Formula & System & Method & Remark & Result \\
\hline
bare Ru(0001) slab & C atom (in CH3; bonded to 3 H, and to 3 Ru of the surface) of reacted ZnMe2 (split into CH3Zn (on Ru) and CH3 (on Ru)), coverage 0.99 per nm² & RPBE ΔSCF on r²SCAN+rVV10 geometries & not checked against measurements; other products may be lower & core-level C 1s binding-energy shift (relative to C bonded to 3 H and Zn in gaseous ZnMe2, after adding the adsorbate-free surface's work function) -0.52 eV \\
clean Si(100)-p(2×2) surface with asymmetric dimers & C atom (bonded to 2 O, and to Si of the surface) of intact adsorbed CO2, coverage 0.85 per nm² & PBEsol ΔSCF on r²SCAN+rVV10 geometries & not checked against measurements; less sure, as electrons probably drifted into a level that the hole pulls down & C 1s CLS relative to C coordinated to 2 O in an isolated CO$_{2}$ molecule -5.30 eV \\
0.25 ML O(fcc)/Ir(111)-(2×2) & C atom (bonded to H, C and 2 Co, and to Ir of the surface) of intact adsorbed dicobalt hexacarbonyl tert-butylacetylene, coverage 0.98 per nm² & PBEsol ΔSCF on r²SCAN+rVV10 geometries & not checked against measurements; at best metastable, as a reacted form is lower & core-level C 1s binding-energy shift (relative to C bonded to H, C and 2 Co in gaseous CCTBA, after adding the adsorbate-free surface's work function) -0.11 eV \\
bare Mo(110) slab & C atom (bonded to 2 H and 2 C) of intact adsorbed butanal, coverage 0.89 per nm² & PBEsol ΔSCF on r²SCAN+rVV10 geometries & not checked against measurements & core-level C 1s binding-energy shift (relative to C bonded to 2 H and 2 C in gaseous butanal, 1.52 and 1.52 Å from its heavy neighbours, after adding the adsorbate-free surface's work function) -1.16 eV \\
amorphous Al$_{2}$O$_{3}$ bearing 7.2 fluorine atoms per square nanometer & C atom (bonded to 3 H and C) of intact adsorbed EtSH, coverage 0.90 per nm² & PBEsol ΔSCF on r²SCAN+rVV10 geometries & not checked against measurements; one small patch, and a learned potential made the glass; the surface is metastable, as it has a lower form; a bond of the surface opens & ΔE$_{B}$(C 1s) relative to C bonded to 3 H and C in C2H5SH(g) 0.29 eV \\
bare NiAl(110) surface & C atom (bonded to H, N and C; one of 2 alike) of intact adsorbed pyridine, coverage 1.08 per nm² & PBEsol ΔSCF on r²SCAN+rVV10 geometries & not checked against measurements & core-level C 1s binding-energy shift (relative to C bonded to H, N and C in gaseous pyridine, after adding the adsorbate-free surface's work function) -1.29 eV \\
dehydrated amorphous SiO$_{2}$ surface exposing strained silicon atoms and bearing 1.4 free OH groups per square nanometer & C atom (bonded to H and 2 C; one of 4 alike) of intact adsorbed benzotriazole, coverage 0.69 per nm² & HSE06 ΔSCF on r²SCAN+rVV10 geometries & not checked against measurements; one small patch, and a learned potential made the glass; the surface is metastable, as it has a lower form & core-level C 1s binding-energy shift (relative to C bonded to H and 2 C in gaseous benzotriazole, 1.38 and 1.40 Å from its heavy neighbours) 0.82 eV \\
bare Rh(111) slab & C atom (bonded to 3 H and C; C-C 1.50 Å) of intact adsorbed acetylacetone (enol), coverage 1.01 per nm² & PBEsol ΔSCF on r²SCAN+rVV10 geometries & not checked against measurements & core-level C 1s binding-energy shift (relative to C bonded to 3 H and C in gaseous Hacac, 1.49 Å from its heavy neighbour, after adding the adsorbate-free surface's work function) -1.51 eV \\